Calculations on Ga3Np in P4/mmm, no. 123 (+0.75% uniaxial strain along [110]) with PBEsol (remark: not the ground state) yield a lattice constant a of 4.195 Å, a lattice constant c of 4.206 Å, a density of 10.01 g/cm³, a mean distance to the nearest neighbour of 2.954 Å, a shortest distance from Np to its first shell of neighbours of 2.954 Å and a longest distance from Np to its first shell of neighbours of 2.979 Å.